GGA-PBEsol run on ZrNbGe2Sb2 in P4mm finished: bulk modulus = 122 GPa
rVV10 run on LiZnCl3 in Cmc21 finished: lowest optical phonon at the zone centre (negative if imaginary) = 38.89 cm⁻¹